Calculated properties

ωB97X-D3(BJ) gives the transition state for gas-phase oxidative addition of N₂H₄ to RhCl(PF₃)₂ to give Rh(NH₂)₂Cl(PF₃)₂ (S = 0 pathway) (remark: spin-contaminated) a magnitude of the imaginary frequency of 693 cm-1, a total Hirshfeld charge on the first reactant's atoms of -0.02 e and a magnitude of the net spin population on the first reactant's atoms of 0.41.
DFT-r2SCAN gives an O atom (bonded to 3 In and 1 Ga; 3.85 Å from the defect) at an O vacancy holding two H (charge +2; as one H on metal and a hydroxyl; the missing O was bonded to 1 In, 1 Ga and 2 Zn; nearest metals Ga at 1.8 Å, In at 2.1 Å, Zn at 2.4 Å, Zn at 2.5 Å and In at 3.5 Å) in a-InGaZnO₄ model prepared by cooling at 270 K/ps (remark: not checked against measurements; a learned potential made the glass; without the cell's charged background, about 0.2 eV higher per unit of positive charge; with the core hole its sign may differ) an initial-state O 1s binding-energy shift (relative to its element's mean in the defect-free film) of 0.53 eV and an initial-state O 1s binding-energy shift (relative to the same atom without the defect) of 0.23 eV.